Relaxed structures from a DFT study of C on Al's site in AlN (P63mc)

They can include metastable forms and reference structures, such as a clean host or a free molecule. Learned potentials proposed many of the starting structures, and made any amorphous part.

A periodic cell (Al79CN80, charge -3), relaxed in HSE06:
160
Lattice="-12.4285 0 0 6.2142 -5.3817 9.9579 -1.5536 13.4542 0" pbc="T T T"
Al -12.416 1.806 0
Al -12.398 7.124 0.006
Al -9.314 7.161 0.002
Al -10.902 9.906 0.008
Al -4.63 9.898 0.01
Al -6.223 12.572 0.008
Al -3.217 12.73 0.032
Al -1.439 9.683 0.144
N -13.457 11.442 0.412
N -7.748 -0.9 1.905
N -4.658 -0.894 1.908
N -1.6 -0.852 1.913
N -9.308 1.806 1.902
N -6.22 1.788 1.892
N -3.124 1.816 1.904
N -0.015 1.812 1.917
N -10.871 4.47 1.903
N -7.757 4.487 1.893
N -4.673 4.48 1.876
N -1.567 4.488 1.899
N -3.13 7.142 1.89
N 0.018 7.133 1.908
N -9.317 7.158 1.905
N -6.213 7.18 1.885
N -10.882 9.838 1.921
N -7.77 9.867 1.898
N -4.655 9.869 1.906
N -1.57 9.677 2.035
Al -1.494 11.638 2.288
N -10.818 -0.859 2.549
Al -10.87 0.932 2.517
Al -7.782 0.884 2.483
Al -4.664 0.898 2.486
Al -1.555 0.913 2.508
Al -9.313 3.58 2.477
Al -6.214 3.576 2.47
Al -3.117 3.598 2.488
Al -0.009 3.592 2.493
Al -10.864 6.254 2.496
Al -7.759 6.277 2.481
Al -4.673 6.262 2.475
Al -1.56 6.278 2.488
Al -3.14 8.92 2.539
Al -9.325 8.963 2.482
Al -6.216 8.978 2.476
Al -10.847 11.646 2.515
Al -7.765 11.664 2.489
Al -4.651 11.669 2.504
Al 0.023 8.923 2.55
N -9.224 -1.858 4.447
N -0.081 -1.851 4.376
N -6.195 -1.794 4.39
N -3.122 -1.797 4.396
N -7.769 0.894 4.394
N -4.659 0.895 4.39
N -1.559 0.91 4.408
N -9.312 3.604 4.379
N -6.206 3.573 4.364
N -3.11 3.592 4.387
N -0.014 3.618 4.401
N -7.754 6.275 4.378
N -4.662 6.262 4.365
N -1.559 6.279 4.388
N 1.557 6.268 4.394
N -9.308 8.948 4.378
N -3.145 8.934 4.418
N 0.018 8.942 4.436
N -6.216 8.973 4.365
N 1.549 1.02 4.452
Al 1.546 -0.901 4.609
Al -7.754 4.476 4.949
Al -7.75 -0.907 4.998
Al -4.657 -0.903 4.988
Al -1.547 -0.914 4.966
Al -9.314 1.813 4.998
Al -6.215 1.784 4.973
Al -3.11 1.798 4.988
Al -0.01 1.821 5.001
Al -4.667 4.48 4.978
Al -1.565 4.495 4.993
Al 1.561 4.479 4.986
Al -9.315 7.171 4.969
Al -6.196 7.187 4.964
Al -3.12 7.161 4.995
Al 0 7.16 5.001
Al 1.574 9.845 5.006
Al -7.767 9.862 4.976
Al -4.671 9.864 4.993
Al -1.572 9.859 4.957
N 1.549 -0.889 6.8
N -7.75 4.453 6.827
N -6.181 7.192 6.829
N -6.225 -3.589 6.857
N -3.104 -3.587 6.87
N -0.004 -3.602 6.875
N 3.103 -3.6 6.894
N -7.752 -0.891 6.894
N -4.659 -0.906 6.887
N -1.566 -0.888 6.877
N -6.205 1.776 6.868
N -3.113 1.8 6.885
N -0.016 1.817 6.899
N 3.126 1.81 6.899
N -4.668 4.47 6.853
N -1.56 4.489 6.894
N 1.569 4.486 6.892
N -9.318 7.179 6.853
N -3.099 7.174 6.864
N 0.001 7.162 6.892
Al 0.019 -1.784 7.4
Al 3.079 -1.775 7.407
Al 1.552 0.879 7.405
Al -7.719 6.269 7.379
Al -6.212 -1.811 7.489
Al -3.102 -1.81 7.483
Al -7.76 0.895 7.475
Al -4.655 0.884 7.472
Al -1.558 0.897 7.467
Al -6.203 3.575 7.461
Al -3.125 3.6 7.499
Al 0.002 3.603 7.485
Al 3.137 3.601 7.484
Al -4.661 6.28 7.526
Al -1.57 6.286 7.497
Al 1.57 6.29 7.477
Al -6.217 8.963 7.532
Al -3.116 8.963 7.466
Al -0.008 8.969 7.465
Al 3.112 8.979 7.478
N -4.688 -4.289 9.324
N 0.002 -1.789 9.339
N 3.079 -1.746 9.339
N 1.548 0.916 9.337
N -6.17 3.493 9.342
N -4.468 6.166 9.303
C -7.858 6.476 9.31
N -1.555 -4.484 9.365
N 1.542 -4.469 9.372
N 4.598 -4.352 9.365
N -3.079 -1.776 9.377
N -6.241 -1.749 9.382
N -4.639 0.864 9.37
N -1.54 0.9 9.369
N 4.659 0.906 9.377
N -3.095 3.549 9.39
N 0.019 3.612 9.381
N 3.147 3.606 9.389
N -1.519 6.29 9.383
N 1.538 6.306 9.371
Al -3.146 -3.617 9.945
Al -0.023 -3.584 9.939
Al -1.541 -0.897 9.941
Al 1.535 -0.876 9.922
Al 4.64 -0.888 9.949
Al 0.005 1.811 9.937
Al 3.098 1.794 9.947
Al -3.138 7.157 9.949
Al 3.064 -3.517 9.951
Al -4.652 -0.93 9.953
Al -1.568 4.499 9.953

A periodic cell (Al79CN80, charge -1), relaxed in HSE06:
160
Lattice="-12.4285 0 0 6.2142 -5.3817 9.9579 -1.5536 13.4542 0" pbc="T T T"
Al -3.117 1.763 -0.001
Al -7.811 4.519 0.005
Al -10.969 4.56 0.015
Al -6.273 7.183 0.002
Al -1.525 9.744 0.015
Al -7.74 9.889 0
Al -4.654 9.857 0.001
Al -12.41 12.511 0.004
Al -3.085 12.516 -0.001
Al -6.21 12.556 0.001
Al -9.442 7.29 0.067
Al -10.828 9.719 0.062
C -11.621 7.638 0.288
N -12.277 7.262 1.654
N -10.871 -0.9 1.906
N -7.758 -0.886 1.901
N -4.654 -0.895 1.902
N -1.546 -0.909 1.903
N -9.33 1.803 1.897
N -6.216 1.794 1.893
N -3.107 1.784 1.901
N -0.003 1.789 1.899
N -10.882 4.508 1.908
N -7.769 4.488 1.906
N -4.662 4.482 1.891
N -1.548 4.471 1.879
N -6.206 7.181 1.911
N -3.112 7.188 1.878
N -1.534 9.847 1.91
N -7.75 9.878 1.909
N -4.654 9.87 1.907
N -9.268 7.189 1.96
N -10.834 9.904 1.953
Al -1.494 6.313 2.27
Al -10.88 0.896 2.487
Al -7.773 0.905 2.482
Al -4.664 0.899 2.49
Al -1.555 0.891 2.489
Al -9.326 3.599 2.486
Al -6.215 3.588 2.482
Al -3.104 3.591 2.474
Al -0.003 3.589 2.476
Al -10.831 6.304 2.479
Al -7.742 6.275 2.51
Al -4.647 6.277 2.476
Al -9.297 8.981 2.524
Al -6.204 8.97 2.499
Al -3.102 8.963 2.485
Al 0.047 8.993 2.477
Al -1.546 11.649 2.488
Al -10.862 11.681 2.502
Al -7.761 11.67 2.498
Al -4.659 11.661 2.498
N -1.508 6.308 4.266
N -9.325 -1.786 4.4
N -6.209 -1.789 4.4
N -3.115 -1.788 4.404
N -0.005 -1.795 4.393
N -7.781 0.896 4.375
N -4.669 0.9 4.386
N -1.565 0.897 4.39
N 1.541 0.897 4.387
N -9.317 3.593 4.389
N -6.213 3.581 4.381
N -3.104 3.592 4.379
N 0.007 3.585 4.374
N -7.749 6.265 4.417
N -4.648 6.271 4.384
N 1.558 6.289 4.378
N -9.305 8.973 4.419
N -6.207 8.966 4.403
N -3.107 8.973 4.389
N 0.009 8.965 4.376
Al -1.541 4.514 4.916
Al -3.079 7.165 4.934
Al -7.771 -0.891 4.989
Al -4.666 -0.88 5.003
Al -1.558 -0.892 4.991
Al 1.548 -0.894 4.986
Al -9.331 1.793 4.981
Al -6.232 1.787 4.978
Al -3.12 1.798 4.984
Al -0.012 1.796 4.981
Al -7.755 4.468 5
Al -4.664 4.475 4.981
Al 1.555 4.486 4.968
Al -9.305 7.171 4.983
Al -6.195 7.168 4.993
Al 0.006 7.177 4.967
Al -7.756 9.872 4.997
Al -4.658 9.869 4.989
Al -1.55 9.863 4.973
Al 1.561 9.87 4.979
N -1.543 4.505 6.825
N -6.208 -3.592 6.893
N -3.113 -3.579 6.892
N -0.005 -3.592 6.876
N 3.105 -3.601 6.877
N -7.779 -0.917 6.869
N -4.677 -0.868 6.914
N -1.571 -0.888 6.891
N 1.537 -0.901 6.884
N -6.26 1.768 6.857
N -3.147 1.796 6.885
N -0.032 1.796 6.879
N 3.076 1.792 6.863
N -7.746 4.452 6.912
N -4.678 4.456 6.884
N 1.557 4.485 6.869
N -9.307 7.157 6.888
N -6.202 7.162 6.894
N -3.103 7.161 6.856
N 0.004 7.173 6.867
Al -3.089 3.601 7.448
Al -6.232 -1.79 7.481
Al -3.129 -1.776 7.487
Al -0.019 -1.792 7.474
Al 3.097 -1.799 7.475
Al -7.805 0.88 7.537
Al -4.731 0.94 7.516
Al -1.595 0.913 7.497
Al 1.53 0.898 7.478
Al -6.209 3.507 7.516
Al -0.006 3.594 7.455
Al 3.103 3.569 7.473
Al -7.751 6.247 7.483
Al -4.653 6.244 7.486
Al -1.549 6.279 7.462
Al 1.557 6.272 7.468
Al -6.213 8.957 7.48
Al -3.114 8.959 7.462
Al -0.003 8.966 7.467
Al 3.109 8.958 7.469
N 4.45 0.779 9.333
N -3.023 3.639 9.319
N -4.666 -4.512 9.378
N -1.579 -4.488 9.365
N 1.537 -4.497 9.365
N 4.663 -4.52 9.371
N 3.059 -1.856 9.367
N -6.24 -1.812 9.374
N -0.044 -1.792 9.372
N -3.171 -1.746 9.386
N -1.642 0.933 9.395
N 1.462 0.894 9.369
N -4.826 1.036 9.441
N -6.164 3.378 9.444
N 0.006 3.599 9.361
N 3.093 3.572 9.368
N -7.74 6.197 9.385
N -4.655 6.211 9.387
N -1.545 6.295 9.362
N 1.557 6.272 9.368
Al 1.533 -0.901 9.943
Al 4.612 -0.903 9.924
Al 3.071 1.757 9.923
Al -6.22 -3.601 9.956
Al -3.133 -3.569 9.954
Al -0.018 -3.589 9.951
Al -3.12 7.157 9.956

A periodic cell (Al79CN80, charge +1), relaxed in HSE06:
160
Lattice="-12.4285 0 0 6.2142 -5.3817 9.9579 -1.5536 13.4542 0" pbc="T T T"
Al -12.435 1.727 0.013
Al -9.315 1.729 0.013
Al -6.207 1.802 0.003
Al -3.115 1.798 0.003
Al -10.874 4.466 0.005
Al -4.658 4.495 0
Al -1.544 4.464 0
Al -12.427 7.16 0.003
Al -10.933 9.893 0.016
Al -7.779 9.874 0.003
Al -4.651 9.871 0.002
Al -1.496 9.892 0.015
C -12.428 12.557 0.022
Al -9.367 12.595 0.012
Al -3.062 12.592 0.012
N -12.428 12.557 1.582
N -7.77 -0.89 1.894
N -4.661 -0.899 1.896
N -1.552 -0.892 1.895
N -9.317 1.786 1.895
N -6.213 1.798 1.903
N -3.109 1.795 1.902
N -0.004 1.784 1.895
N -10.873 4.479 1.904
N -7.772 4.48 1.895
N -4.66 4.487 1.899
N -1.551 4.479 1.901
N -9.327 7.18 1.896
N -6.216 7.176 1.899
N -3.1 7.18 1.896
N 0.001 7.169 1.903
N -10.882 9.866 1.899
N -7.772 9.868 1.899
N -4.657 9.866 1.899
N -1.546 9.866 1.898
Al -10.874 0.892 2.42
Al -10.878 11.663 2.419
Al -1.551 11.663 2.419
Al -7.759 0.902 2.497
Al -4.661 0.897 2.492
Al -1.563 0.901 2.497
Al -9.32 3.586 2.492
Al -6.214 3.594 2.495
Al -3.11 3.59 2.495
Al 0.001 3.585 2.489
Al -10.873 6.276 2.495
Al -7.774 6.277 2.48
Al -4.656 6.281 2.482
Al -1.554 6.275 2.495
Al -9.32 8.969 2.492
Al -6.215 8.972 2.482
Al -3.108 8.969 2.493
Al 0 8.957 2.497
Al -7.767 11.658 2.488
Al -4.662 11.657 2.488
N -9.344 -1.78 4.328
N 0.022 -1.779 4.329
N 1.555 0.872 4.329
N -6.217 -1.799 4.391
N -3.105 -1.799 4.391
N -7.765 0.896 4.389
N -4.661 0.896 4.392
N -1.558 0.897 4.39
N -9.318 3.585 4.394
N -6.215 3.595 4.403
N -3.113 3.591 4.399
N 0.002 3.582 4.388
N -7.774 6.277 4.381
N -4.656 6.281 4.382
N -1.556 6.279 4.4
N 1.557 6.279 4.4
N -9.321 8.97 4.399
N -6.215 8.973 4.381
N -3.108 8.971 4.399
N 0 8.965 4.39
Al -6.215 7.175 4.941
Al -7.775 -0.9 4.962
Al -4.661 -0.898 4.979
Al -1.548 -0.899 4.963
Al 1.554 -0.896 4.976
Al -9.325 1.787 4.964
Al -6.213 1.796 4.981
Al -3.111 1.797 4.984
Al 0.004 1.785 4.962
Al -7.769 4.492 4.989
Al -4.662 4.496 4.99
Al -1.553 4.481 4.983
Al 1.554 4.482 4.981
Al -9.316 7.173 4.989
Al -3.112 7.173 4.99
Al 0 7.172 4.987
Al -7.761 9.861 4.986
Al -4.668 9.861 4.986
Al -1.55 9.876 4.96
Al 1.549 9.875 4.959
N -6.215 7.174 6.827
N -6.194 -3.61 6.906
N -3.127 -3.61 6.906
N -0.001 -3.581 6.865
N 3.109 -3.583 6.864
N -7.766 -0.91 6.869
N -4.661 -0.902 6.88
N -1.556 -0.907 6.871
N 1.555 -0.895 6.87
N -6.214 1.795 6.881
N -3.112 1.802 6.887
N 0.004 1.788 6.867
N 3.108 1.797 6.872
N -7.761 4.511 6.909
N -4.668 4.513 6.91
N -1.555 4.485 6.884
N 1.556 4.484 6.883
N -9.297 7.167 6.91
N -3.131 7.169 6.911
N 0 7.173 6.892
Al -6.208 -1.807 7.467
Al -3.113 -1.806 7.466
Al 0 -1.791 7.468
Al 3.107 -1.794 7.469
Al -7.767 0.889 7.46
Al -4.662 0.893 7.469
Al -1.556 0.895 7.46
Al 1.556 0.901 7.47
Al -6.214 3.584 7.471
Al -3.114 3.6 7.472
Al 0 3.585 7.464
Al 3.113 3.596 7.466
Al -7.716 6.309 7.481
Al -4.713 6.31 7.482
Al -1.562 6.277 7.472
Al 1.563 6.276 7.472
Al -6.214 8.907 7.479
Al -3.102 8.974 7.465
Al 0 8.975 7.46
Al 3.102 8.972 7.464
N -1.545 -4.48 9.363
N 1.552 -4.483 9.363
N 4.652 -4.482 9.363
N -6.192 -1.853 9.373
N -3.129 -1.852 9.37
N -0.001 -1.787 9.366
N 3.107 -1.794 9.366
N -4.662 0.882 9.37
N -1.568 0.898 9.365
N 1.561 0.914 9.368
N 4.667 0.882 9.363
N -6.214 3.577 9.37
N -3.146 3.637 9.375
N -0.003 3.598 9.369
N 3.146 3.635 9.371
N -1.6 6.289 9.375
N 1.599 6.287 9.375
N -4.661 -4.8 9.465
N -7.498 6.434 9.466
N -4.93 6.435 9.466
Al -1.567 -0.91 9.954
Al -3.122 1.809 9.954
Al -0.005 1.796 9.956
Al 3.125 1.808 9.955
Al 0 7.178 9.953

A periodic cell (Al79CN80, charge +2, net moment 1 μB), relaxed in HSE06:
160
Lattice="-12.4285 0 0 6.2142 -5.3817 9.9579 -1.5536 13.4542 0" pbc="T T T"
Al -6.205 1.799 0.001
Al -3.118 1.796 0.001
Al -12.487 1.852 0.004
Al -9.261 1.854 0.004
Al -7.753 4.507 0.001
Al -4.662 4.488 0.006
Al -1.572 4.496 0.005
Al -12.431 7.132 0.01
Al -9.319 7.172 0
Al -6.211 7.185 0.007
Al -3.11 7.172 0.005
Al -10.904 9.775 0.038
Al -1.527 9.775 0.037
Al -7.772 9.869 0.011
Al -4.655 9.869 0.011
Al -9.357 12.6 0.038
Al -3.071 12.601 0.039
C -12.429 12.023 0.19
N -12.429 12.399 1.544
N -7.776 -0.898 1.902
N -4.66 -0.899 1.89
N -1.545 -0.897 1.903
N -9.315 1.78 1.884
N -6.216 1.791 1.899
N -3.106 1.79 1.899
N -0.005 1.779 1.883
N -10.872 4.474 1.901
N -7.766 4.479 1.903
N -4.662 4.481 1.906
N -1.556 4.476 1.907
N -9.32 7.164 1.901
N -6.214 7.174 1.91
N -3.107 7.165 1.904
N -0.001 7.154 1.911
N -10.875 9.831 1.907
N -1.554 9.831 1.906
N -7.773 9.862 1.907
N -4.654 9.863 1.907
Al -10.874 0.919 2.408
Al -7.757 0.9 2.5
Al -4.661 0.897 2.49
Al -1.564 0.902 2.501
Al -9.318 3.592 2.497
Al -6.213 3.587 2.499
Al -3.112 3.586 2.5
Al 0 3.592 2.494
Al -10.869 6.267 2.504
Al -7.766 6.272 2.495
Al -4.662 6.271 2.496
Al -1.559 6.267 2.51
Al -9.308 8.942 2.505
Al -3.12 8.943 2.507
Al -0.001 8.931 2.519
Al -6.214 8.968 2.49
Al -10.83 11.611 2.462
Al -1.599 11.611 2.463
Al -7.759 11.657 2.486
Al -4.67 11.657 2.486
N -9.341 -1.796 4.34
N 0.019 -1.795 4.341
N 1.554 0.855 4.302
N -6.22 -1.786 4.377
N -3.101 -1.785 4.378
N -7.769 0.896 4.385
N -4.661 0.899 4.387
N -1.554 0.899 4.386
N -9.32 3.581 4.396
N -6.215 3.589 4.406
N -3.113 3.59 4.404
N 0.004 3.581 4.389
N -7.768 6.276 4.401
N -4.663 6.278 4.403
N -1.56 6.276 4.416
N 1.561 6.277 4.411
N -9.325 8.959 4.401
N -6.214 8.981 4.39
N -3.103 8.959 4.403
N 0 8.956 4.404
Al -7.774 -0.896 4.965
Al -4.661 -0.893 4.973
Al -1.548 -0.893 4.966
Al 1.554 -0.906 4.979
Al -9.326 1.782 4.96
Al -6.213 1.79 4.98
Al -3.11 1.794 4.984
Al 0.006 1.784 4.96
Al -7.767 4.484 4.99
Al -4.664 4.487 4.992
Al -1.553 4.477 4.989
Al 1.554 4.48 4.987
Al -9.312 7.167 5.003
Al -6.215 7.186 4.953
Al -3.117 7.167 5.005
Al 0 7.162 5.001
Al -7.775 9.878 4.961
Al -4.653 9.878 4.962
Al -1.55 9.861 4.978
Al 1.55 9.86 4.977
N -6.229 -3.566 6.855
N -3.092 -3.566 6.855
N 0 -3.586 6.876
N 3.107 -3.588 6.875
N -7.781 -0.896 6.862
N -4.66 -0.893 6.872
N -1.541 -0.89 6.863
N 1.555 -0.896 6.867
N -6.218 1.789 6.879
N -3.108 1.801 6.884
N 0.012 1.794 6.861
N 3.1 1.796 6.864
N -7.757 4.504 6.917
N -4.675 4.506 6.919
N -1.554 4.485 6.891
N 1.558 4.488 6.888
N -9.281 7.164 6.938
N -6.215 7.219 6.863
N -3.147 7.163 6.94
N 0.001 7.167 6.907
Al -6.214 9.017 7.381
Al -6.221 -1.776 7.452
Al -3.099 -1.775 7.451
Al 0.001 -1.79 7.469
Al 3.105 -1.793 7.469
Al -7.777 0.894 7.458
Al -4.659 0.897 7.466
Al -1.546 0.905 7.458
Al 1.553 0.898 7.471
Al -6.216 3.567 7.471
Al -3.108 3.593 7.467
Al 0.003 3.587 7.467
Al 3.106 3.589 7.461
Al -7.698 6.296 7.462
Al -4.731 6.297 7.464
Al -1.566 6.273 7.482
Al 1.567 6.274 7.483
Al -3.112 8.982 7.461
Al 0 8.971 7.468
Al 3.112 8.982 7.461
N -4.66 -4.193 9.266
N -1.562 -4.483 9.365
N 1.552 -4.489 9.367
N 4.669 -4.484 9.365
N -6.226 -1.761 9.359
N -3.092 -1.761 9.357
N 0.001 -1.791 9.367
N 3.103 -1.796 9.368
N -4.656 0.899 9.368
N -1.547 0.916 9.363
N 1.553 0.905 9.37
N 4.649 0.898 9.363
N -6.216 3.548 9.375
N -3.124 3.614 9.373
N 0.002 3.604 9.374
N 3.123 3.61 9.369
N -1.61 6.287 9.388
N 1.611 6.287 9.388
N -7.439 6.351 9.513
N -4.992 6.352 9.513
Al -4.657 -0.89 9.956
Al 0 7.177 9.954

A periodic cell (Al79CN80, charge +1), relaxed in HSE06:
160
Lattice="-12.4285 0 0 6.2142 -5.3817 9.9579 -1.5536 13.4542 0" pbc="T T T"
Al -12.434 1.725 0.014
Al -9.314 1.728 0.014
Al -6.207 1.801 0.005
Al -3.114 1.796 0.004
Al -10.873 4.465 0.007
Al -4.658 4.493 0.002
Al -1.544 4.462 0.002
Al -12.427 7.159 0.005
Al -6.219 7.176 0
Al -10.932 9.891 0.018
Al -7.778 9.872 0.005
Al -4.65 9.869 0.004
Al -1.495 9.89 0.017
C -12.428 12.556 0.024
Al -9.366 12.593 0.014
Al -3.062 12.591 0.014
N -12.428 12.555 1.584
N -7.769 -0.892 1.896
N -4.66 -0.9 1.898
N -1.551 -0.893 1.896
N -9.317 1.784 1.897
N -6.212 1.796 1.905
N -3.108 1.793 1.903
N -0.004 1.782 1.896
N -10.873 4.477 1.906
N -7.771 4.478 1.897
N -4.66 4.485 1.901
N -1.551 4.477 1.903
N -9.326 7.179 1.898
N -6.216 7.174 1.901
N -3.1 7.179 1.898
N 0.001 7.168 1.905
N -10.882 9.864 1.901
N -7.771 9.866 1.901
N -4.656 9.864 1.9
N -1.546 9.864 1.9
Al -10.874 0.89 2.422
Al -10.877 11.661 2.42
Al -1.55 11.661 2.421
Al -7.759 0.9 2.498
Al -4.66 0.895 2.494
Al -1.562 0.899 2.499
Al -9.319 3.585 2.493
Al -6.213 3.593 2.496
Al -3.11 3.588 2.497
Al 0.001 3.583 2.491
Al -10.872 6.274 2.496
Al -7.773 6.275 2.482
Al -4.656 6.279 2.483
Al -1.554 6.273 2.496
Al -9.319 8.967 2.494
Al -6.215 8.97 2.484
Al -3.108 8.967 2.494
Al 0 8.955 2.499
Al -7.766 11.656 2.49
Al -4.662 11.655 2.49
N -9.343 -1.782 4.33
N 0.022 -1.781 4.331
N 1.555 0.87 4.331
N -6.217 -1.801 4.393
N -3.104 -1.801 4.393
N -7.765 0.895 4.391
N -4.661 0.894 4.393
N -1.558 0.896 4.392
N -9.318 3.583 4.396
N -6.214 3.593 4.404
N -3.112 3.59 4.401
N 0.002 3.581 4.39
N -7.773 6.275 4.383
N -4.656 6.279 4.384
N -1.556 6.277 4.402
N 1.557 6.278 4.402
N -9.32 8.969 4.4
N -6.214 8.971 4.383
N -3.107 8.97 4.4
N 0 8.964 4.391
Al -6.215 7.173 4.942
Al -7.774 -0.902 4.964
Al -4.661 -0.9 4.981
Al -1.547 -0.901 4.965
Al 1.554 -0.898 4.978
Al -9.324 1.785 4.966
Al -6.212 1.794 4.982
Al -3.11 1.795 4.986
Al 0.005 1.783 4.964
Al -7.768 4.491 4.991
Al -4.661 4.495 4.992
Al -1.553 4.48 4.984
Al 1.554 4.48 4.983
Al -9.315 7.171 4.991
Al -3.112 7.172 4.992
Al 0 7.17 4.988
Al -7.761 9.859 4.988
Al -4.667 9.859 4.988
Al -1.549 9.874 4.961
Al 1.55 9.873 4.961
N -6.214 7.172 6.828
N -6.194 -3.611 6.908
N -3.127 -3.611 6.907
N -0.001 -3.582 6.866
N 3.109 -3.585 6.866
N -7.766 -0.911 6.871
N -4.661 -0.904 6.882
N -1.556 -0.908 6.872
N 1.556 -0.896 6.872
N -6.214 1.793 6.882
N -3.111 1.8 6.889
N 0.005 1.787 6.869
N 3.108 1.795 6.873
N -7.76 4.509 6.91
N -4.668 4.511 6.912
N -1.554 4.483 6.886
N 1.556 4.482 6.884
N -9.297 7.166 6.912
N -3.13 7.167 6.912
N 0.001 7.171 6.894
Al -6.208 -1.809 7.469
Al -3.113 -1.808 7.468
Al 0.001 -1.792 7.47
Al 3.108 -1.796 7.471
Al -7.767 0.888 7.462
Al -4.661 0.891 7.47
Al -1.555 0.894 7.462
Al 1.557 0.9 7.471
Al -6.214 3.583 7.473
Al -3.113 3.599 7.473
Al 0.001 3.584 7.466
Al 3.114 3.595 7.468
Al -7.715 6.307 7.483
Al -4.713 6.308 7.483
Al -1.562 6.275 7.474
Al 1.563 6.274 7.474
Al -6.214 8.905 7.481
Al -3.102 8.972 7.466
Al 0 8.973 7.462
Al 3.103 8.971 7.466
N -1.544 -4.481 9.365
N 1.553 -4.485 9.365
N 4.652 -4.484 9.365
N -6.192 -1.855 9.374
N -3.129 -1.854 9.372
N 0 -1.789 9.368
N 3.107 -1.796 9.368
N -4.661 0.881 9.372
N -1.567 0.896 9.367
N 1.562 0.912 9.37
N 4.668 0.88 9.365
N -6.213 3.575 9.371
N -3.145 3.635 9.377
N -0.002 3.597 9.371
N 3.147 3.633 9.373
N -1.599 6.287 9.377
N 1.599 6.285 9.377
N -4.66 -4.801 9.467
N -7.497 6.432 9.468
N -4.93 6.434 9.468
Al -1.567 -0.911 9.956
Al -3.122 1.807 9.956
Al 3.126 1.806 9.957
Al 0 7.176 9.955

A periodic cell (Al79CN80, charge +1), relaxed in HSE06:
160
Lattice="-12.4285 0 0 6.2142 -5.3817 9.9579 -1.5536 13.4542 0" pbc="T T T"
Al -12.426 1.779 0.005
Al -6.218 1.797 0.001
Al -3.088 1.809 -0.001
Al -10.932 4.512 0.019
Al -7.778 4.493 0.005
Al -4.649 4.49 0.004
Al -1.494 4.511 0.017
C -12.427 7.176 0.025
Al -9.365 7.214 0.014
Al -3.061 7.212 0.015
Al -10.867 9.802 0.015
Al -1.559 9.8 0.015
Al -7.76 9.876 0.005
Al -4.667 9.871 0.005
Al -12.426 12.54 0.007
Al -3.097 12.537 0.002
Al -6.21 12.568 0.002
N 0.001 7.176 1.584
N -10.872 -0.902 1.906
N -7.771 -0.901 1.897
N -4.659 -0.894 1.901
N -1.55 -0.902 1.903
N -9.325 1.8 1.898
N -6.215 1.795 1.901
N -3.099 1.799 1.898
N 0.002 1.789 1.905
N -10.881 4.485 1.901
N -7.771 4.487 1.902
N -4.655 4.485 1.901
N -1.545 4.485 1.9
N -9.322 7.183 1.897
N -6.213 7.175 1.898
N -3.104 7.182 1.897
N -10.869 9.859 1.897
N -7.765 9.871 1.905
N -4.661 9.868 1.904
N -1.556 9.857 1.897
Al -10.877 6.282 2.421
Al -1.549 6.282 2.421
Al 0.002 8.965 2.422
Al -10.872 0.895 2.497
Al -7.772 0.896 2.482
Al -4.655 0.9 2.484
Al -1.553 0.894 2.497
Al -9.319 3.588 2.494
Al -6.214 3.591 2.484
Al -3.107 3.588 2.495
Al 0.001 3.576 2.499
Al -7.766 6.277 2.49
Al -4.661 6.276 2.49
Al -9.311 8.975 2.499
Al -6.213 8.97 2.494
Al -3.115 8.974 2.499
Al -10.872 11.66 2.494
Al -7.766 11.668 2.497
Al -4.663 11.663 2.497
Al -1.551 11.658 2.491
N -1.531 6.294 4.331
N 1.533 6.293 4.33
N 0.003 8.945 4.332
N -9.317 -1.796 4.397
N -6.213 -1.786 4.405
N -3.111 -1.79 4.401
N 0.003 -1.798 4.391
N -7.772 0.896 4.383
N -4.655 0.9 4.384
N -1.555 0.898 4.402
N 1.558 0.899 4.402
N -9.319 3.59 4.401
N -6.214 3.592 4.383
N -3.106 3.59 4.401
N 0.001 3.585 4.392
N -7.77 6.274 4.393
N -4.657 6.274 4.393
N -9.317 8.97 4.391
N -6.213 8.969 4.394
N -3.11 8.971 4.392
Al -6.214 1.794 4.943
Al -7.767 -0.889 4.991
Al -4.66 -0.885 4.992
Al -1.552 -0.9 4.985
Al 1.555 -0.899 4.983
Al -9.314 1.792 4.991
Al -3.111 1.792 4.992
Al 0.001 1.791 4.989
Al -7.76 4.48 4.988
Al -4.667 4.48 4.988
Al -1.548 4.495 4.962
Al 1.551 4.494 4.961
Al -9.327 7.173 4.964
Al -6.213 7.175 4.981
Al -3.1 7.174 4.965
Al 0.002 7.177 4.978
Al -7.765 9.869 4.983
Al -4.663 9.87 4.987
Al -1.548 9.858 4.964
Al 1.552 9.86 4.966
N -6.213 1.793 6.829
N -6.213 -3.586 6.883
N -3.11 -3.579 6.889
N 0.006 -3.592 6.869
N 3.109 -3.584 6.874
N -7.76 -0.87 6.911
N -4.667 -0.868 6.912
N -1.553 -0.896 6.886
N 1.557 -0.897 6.885
N -3.129 1.788 6.913
N 0.002 1.792 6.895
N 3.132 1.787 6.912
N -7.746 4.464 6.908
N -4.679 4.464 6.908
N -1.554 4.493 6.867
N 1.557 4.491 6.866
N -9.318 7.163 6.871
N -6.213 7.171 6.882
N -3.108 7.167 6.873
N 0.003 7.179 6.872
Al -6.213 -1.797 7.473
Al -3.112 -1.781 7.474
Al 0.001 -1.795 7.466
Al 3.114 -1.785 7.468
Al -7.714 0.928 7.483
Al -4.712 0.929 7.484
Al -1.561 0.896 7.474
Al 1.564 0.895 7.474
Al -6.213 3.526 7.481
Al -3.101 3.593 7.467
Al 0.001 3.594 7.462
Al 3.104 3.591 7.467
Al -7.761 6.266 7.469
Al -4.666 6.267 7.468
Al -1.552 6.283 7.47
Al 1.555 6.279 7.471
Al -6.214 8.966 7.471
Al -3.108 8.969 7.462
Al 0.004 8.975 7.472
Al 3.109 8.963 7.462
N -4.66 -4.498 9.372
N -1.566 -4.483 9.367
N 1.563 -4.467 9.37
N 4.669 -4.499 9.366
N -6.212 -1.804 9.372
N -0.001 -1.783 9.371
N -3.144 -1.744 9.377
N 3.147 -1.746 9.373
N -1.599 0.908 9.378
N 1.6 0.906 9.378
N -3.097 3.594 9.365
N 0 3.59 9.365
N 3.099 3.591 9.365
N -7.744 6.22 9.375
N -4.682 6.221 9.372
N -1.553 6.286 9.368
N 1.555 6.279 9.368
N -4.929 1.054 9.468
N 4.932 1.053 9.468
N -6.213 3.274 9.467
Al -3.121 -3.572 9.956
Al 0.001 1.797 9.955
Al -3.119 7.163 9.956
